Computed values

elementary step hfac* + CH3OH* → H(hfac)* + CH3O* over Rh(100), Hhfac: hexafluoroacetylacetone (enol), hfac: hexafluoroacetylacetonate; optB88-vdW//rev-vdW-DF2 (remark: not checked against measurements); ΔrE for separately adsorbed species -0.35 eV
elementary step CCHCH2CHCCH2CH2CO* + O* → CCHCH2CHCCHCH2CO* + OH* on Pt(111); optB88-vdW//rev-vdW-DF2 (remark: not checked against measurements); ΔrE for separately adsorbed species 0.10 eV
β-phase Si3N4(0001) at coverages of 6.0 NH2 nm⁻² and 6.0 NH nm⁻², reaction N-Zr(NEtMe)3* + NH3 + NH3 → N-Zr(NH2)(NEtMe)2* + HNEtMe + NH3 (co-reactant's ligand exchange; following N-H* + Zr(NEtMe)4 → N-Zr(NEtMe)3* + HNEtMe; the grafted Zr is bonded to one NH and one NH2 of the surface), periodic cell with a 1.50 nm² cross section; HSE06-D3(BJ)//r²SCAN+rVV10 with a ωB97M-V cluster correction (remark: not checked against measurements); E_rxn (non-interacting reactants to non-interacting products) 0.12 eV; energy change on going from infinitely separated reactants to surface-bound products, before any desorb -0.35 eV; desorption energy of the two gas-phase products 0.47 eV
fluorine-passivated Si(100)-2×1 surface with one fluorine atom on each dimer atom, etch step (*O)(*Si)(*SiF)SiF + F2(g) → (*O)(*SiF)SiF2 + *SiF (F2 breaking the Si-Si back bond; O inserted in one of its back bonds), periodic slab with a lateral area of 1.18 nm²; RPBE//r²SCAN+rVV10 (remark: not checked against measurements); product energy relative to the separated reactants -6.75 eV